Calculations on delafossite CuFeO₂ (R3̄m) with r2SCAN+U yield a rigidity modulus of 53 GPa and a Young's modulus of elasticity of 142 GPa.